Simulation summary

When MgMnSe₂ (No. 115) (biaxially strained by +2% in the (001) plane) is calculated with HSE12, the directional harmonic mean hole mass ⟨1/mh*⟩⁻¹ is 0.473 m_0 and the largest on-site spin moment is 4.531 μ_B.
When C₆H₆BIO₂ (No. 2) (0.5 GPa) is calculated with r2SCAN+D3(BJ), the directional harmonic mean hole mass ⟨1/mh*⟩⁻¹ is 3.070 m_0.
When AsOF (No. 9) (4 GPa) is calculated with rVV10 (remark: doubtful), the directional harmonic mean hole mass ⟨1/mh*⟩⁻¹ is 1.405 m_0.
When GaAl₅SbAs₅ (No. 25) (shear strain of +1.5% between the [100] and [010] directions) is calculated with r2SCAN+rVV10, the directional harmonic mean hole mass ⟨1/mh*⟩⁻¹ is 0.278 m_0.
We ran DFT-PBEsol on Li₂AlGaSSe₃ (No. 1) and found that its directional harmonic mean hole mass ⟨1/mh*⟩⁻¹ is 0.539 m_0.
When C₆BrI₂N₃O₆ (No. 5) is calculated with N12, the directional harmonic mean hole mass ⟨1/mh*⟩⁻¹ is 1.910 m_0.
We ran WC on Cs₂KInH₄ (No. 8) and found that its directional harmonic mean hole mass ⟨1/mh*⟩⁻¹ is 0.398 m_0.
We ran DFT (r2SCAN) on TiRuAl₂ (No. 216) (biaxially strained by +0.75% in the (111) plane) and found that its directional harmonic mean hole mass ⟨1/mh*⟩⁻¹ is 0.584 m_0, its E_strain is 1.708 meV atom⁻¹ and its ⟨σ∥⟩ (tension positive) is 2.792 GPa.
When KYS₂ (No. 194) is calculated with TASK, the directional harmonic mean hole mass ⟨1/mh*⟩⁻¹ is 0.795 m_0.
We ran DFT (r2SCAN) on Ga₂Al₂B₃N₇ (No. 44) and found that its directional harmonic mean hole mass ⟨1/mh*⟩⁻¹ is 0.829 m_0.
When Ge3Cl4Br2 (P-3m1) is calculated with r2SCAN+rVV10 (remark: doubtful), the directional harmonic mean hole mass ⟨1/mh*⟩⁻¹ is 1.215 m_0.
When C₁₆H₁₁N₃ (No. 2) (4 GPa) is calculated with DFT (LDA), the directional harmonic mean hole mass ⟨1/mh*⟩⁻¹ is 1.521 m_0.